With SG4, we obtain for tetragonal BaRhIrGa₂ in I-4m2, tetragonal a bulk modulus B_0 of 79 GPa.